DFT results

[r²SCAN] Na2NbSbO6 (P21/c): ε(0) = 26
[HSE] Na2Ti6O13 (C2/m, no. 12): ε(0) = 37
[r²SCAN] langasite-type Ba3Ga2Ge4O14: ε(0) = 10
[r²SCAN] Sm3NbO7 (Ama2, no. 40): ε(0) = 37
[r²SCAN] Zr3SiO8 (I-42m, no. 121): ε(0) = 21
[r²SCAN] TlCa2AsTe4 (Cm, no. 8): ε(0) = 37
[HSE] NaMoO3F (Pnma): ε(0) = 12
[r²SCAN] Rb2Li3GaO4 (Ibam, no. 72): ε(0) = 11
[r²SCAN] Rb2ScNpO6 (Fm-3m, no. 225): ε(0) = 24
[HSE] LiLaO(OH)2 (P21, no. 4): ε(0) = 11
[r²SCAN] Rb3Ta(O2)4 (I-42m, no. 121): ε(0) = 8
[r2SCAN+rVV10] NaBePO4 (P21/c): ε(0) = 5